[HSE06] Ba3GeS4O [R3m]: conduction-band effective mass = 0.64 m₀
[PBEsol] CsYSe2 [P-3m1]: conduction-band effective mass = 0.46 m₀
[AK13] In2GaAlSb4 [R3m]: conduction-band effective mass = 0.05 m₀
[PBEsol] Al3GaGeO8 [Cm]: conduction-band effective mass = 0.36 m₀
[HSE06] SbLaO3 [R3m]: conduction-band effective mass = 0.72 m₀
[LDA] CsSr2O6I [R-3]: conduction-band effective mass = 0.60 m₀
[MS1] zinc hexafluorostannate [Fm-3m]: conduction-band effective mass = 0.44 m₀
[rVV10+U] Zn4Se2STe [Pm]: conduction-band effective mass = 0.10 m₀
[HSE06] Cs2K3NaH4Cl2 [C2]: conduction-band effective mass = 0.59 m₀
[r2SCAN] AgCuAsO4 [I-4]: conduction-band effective mass = 2.34 m₀
[r2SCAN] BaSrBiAsO6 [R3]: conduction-band effective mass = 0.35 m₀
[HSE12s] YAg2GaS4 [I-4]: conduction-band effective mass = 0.31 m₀
[rVV10] AlClBrI [P2_1/m]: conduction-band effective mass = 0.40 m₀
[PBEsol] sodium hexafluoroarsenate [R-3]: conduction-band effective mass = 1.02 m₀
[PBEsol] YIn2GaN4 [P-42m]: conduction-band effective mass = 0.15 m₀
[r2SCAN+D3(BJ)] Bi3AsS3Te3 [Pm]: conduction-band effective mass = 0.36 m₀
[mBJ] SrPbAlNbO6 [F-43m]: conduction-band effective mass = 1.37 m₀
[rVV10] ZrHf2S2Se4 [C2/m] (remark: doubtful): conduction-band effective mass = 0.51 m₀
[r2SCAN+rVV10] BeMg4S5 [I-4m2]: conduction-band effective mass = 0.46 m₀
[r2SCAN+rVV10] Ge3S5Se [Cm] (remark: doubtful): conduction-band effective mass = 0.34 m₀
[PBEsol] Ca2MgSe3 [Immm] (remark: doubtful): conduction-band effective mass = 0.39 m₀
[PBEsol] AlGa3P2Sb2 [C2]: conduction-band effective mass = 0.15 m₀
[MS-PBEl] TaSe2H [R3m]: conduction-band effective mass = 0.56 m₀
[HLE16] Mg2Pb2SeTe3 [P-4m2]: conduction-band effective mass = 1.25 m₀